| Formula | System | Method | Remark | Result |
|---|---|---|---|---|
| amorphous indium gallium zinc oxide with an atomic ratio of In:Ga:Zn = 1:1:2 | O atom (neighbours Zn at 1.83 Å (which has 4 O), Zn at 1.91 Å (4 O), Zn at 1.92 Å (4 O)), quenched, defect-free, sample ID 1, 1 eV broadening applied, energy calibrant: measured ZnO peak | LAK with a full core hole on r2SCAN geometries | such values missed their lab check; a learned potential made the glass | O K-edge absorption threshold (taken at a cross-section of 0.25 Mb) 531.36 eV; O K-edge XAS centroid (528–548 eV) 538.51 eV; photon energy of the 1st of 4 absorption maxima at the oxygen K edge 533.4 eV; O K-edge NEXAFS peak energy (2nd peak out of 4) 535.9 eV; O K-edge XANES peak position (peak 3 of 4) 537.7 eV; photon energy of the 4th of 4 absorption maxima at the oxygen K edge 547.1 eV |
| isolated neutral He–Ba diatomic system | state: lowest found, energy reference: free atoms | scalar-relativistic CCSD(T) | not checked against measurements | interaction energy ΔE_int at 0.1 Å 7462.0 eV; interaction energy ΔE_int at 0.125 Å 5175.1 eV; interaction energy ΔE_int at 0.15 Å 3796.7 eV; interaction energy ΔE_int at 0.2 Å 2263.2 eV; interaction energy ΔE_int at 0.25 Å 1444.3 eV; interaction energy ΔE_int at 0.3 Å 964.9 eV |